Computed values

Crystal, Symmetry, Case, Theory, Remark, E_surf [J m-2]
BC3Sc3(110) surface, P4/mmm, 4.7 Å thick layer, r²SCAN, -, 1.2
TaRh2, Cmcm, "(001) surface, 7.8 Å film", r²SCAN, -, 2.7
YZrGe, P4/nmm, "(100) surface, 16.5 Å film", PBEsol, -, 1.6
VGaO2, R-3m, "(11-20) surface, 8.3 Å film", r²SCAN+rVV10, -, 1.2
AlO3V(100) surface, P2_1/m, 9.8 Å thick layer, PET-OMat-S (machine-learned potential), not the ground state, 1.4
Ga2Ni5Pt2(110) surface, C2/m, 10.1 Å thick layer, PBEsol, -, 2.3
InMg5Rh4(110) surface, P4/mmm, 6.6 Å thick layer, r²SCAN, -, 1.5
AgHfZn(11-20) surface, P-6m2, 4.5 Å thick layer, PBEsol, -, 1.5
CSY2(11-20) surface, P6_3/mmc, 9.2 Å thick layer, PBEsol, -, 1.6
K2Na2ThO4, C2/m, "(001) surface, 7.1 Å film", r²SCAN+D3(BJ)-ATM, -, 0.4
Al2As2GaP(010) surface, Imm2, 11.9 Å thick layer, PBEsol, -, 0.8
As2PPd8(100) surface, C2/m, 20.2 Å thick layer, SCAN+rVV10, doubtful: it includes the strain energy of another functional's geometry, 1.4
Hg2STe, I-42d, "(110) surface, 6.6 Å film", PBEsol, -, 0.2
Ta3MoN4, P2/m, "(110) surface, 5.0 Å film", HSE06, doubtful: it includes the strain energy of another functional's geometry, 2.3
Cr3N(11-20) surface, P6_322, 6.9 Å thick layer, HSE06, doubtful: it includes the strain energy of another functional's geometry, 2.8
CrMoV2(110) surface, Fm-3m, 10.5 Å thick layer, PBEsol, -, 3.0
Cu2In3Mg3Rh(10-10) surface, P-62m, 19.7 Å thick layer, PBEsol, -, 0.9
Ni3RhSi2(010) surface, Pmc2_1, 6.9 Å thick layer, r²SCAN, -, 2.3
LiO2(001) surface, Pbca, 11.0 Å thick layer, r²SCAN, -, 0.4
Cd3Mg2Se2Te3(010) surface, Imm2, 4.5 Å thick layer, PBEsol, -, 0.3
CoIr(11-20) surface, P-6m2, 7.9 Å thick layer, r²SCAN+rVV10, -, 3.2
Cd3S3Te2Zn2(010) surface, Cm, 4.2 Å thick layer, HSE06, -, 0.2
CaMg5Sn6, C2/m, "(010) surface, 7.2 Å film", PBEsol, -, 0.6
Al8Ti(100) surface, I4/mmm, 8.6 Å thick layer, r²SCAN, -, 1.1